{"compound": "gaseous TiCl3(dmp)", "system": "name: trichloro(3-dimethylaminopropyl)titanium", "method": "ωB97M-V//ωB97X-D3(BJ)", "Ti 3d character of the excess-electron orbital in the relaxed anion [%]": 80, "Cl 3p character of the excess-electron orbital in the relaxed anion [%]": 12, "contribution from outside the free atoms' occupied shells to the extra electron's orbital in the optimised anion [%]": 7, "root-mean-square orbital radius r_rms of the excess electron (relaxed anion) [Å]": 1.3}